DFT results

InGaZnO₄ in the amorphous phase, Ga atom (bonded to 4 O; 3.50 Å from the defect) at interstitial H (charge -1; as H on metal; nearest metals Zn at 1.6 Å, Zn at 1.8 Å, Ga at 2.6 Å, Zn at 2.7 Å and In at 3.2 Å); LAK on r2SCAN geometries (remark: such values missed their lab check; a learned potential made the glass; usually not the lowest form at this charge; the sign means little, as η is near 1); quadrupole coupling C_Q of ⁷¹Ga: -17.2 MHz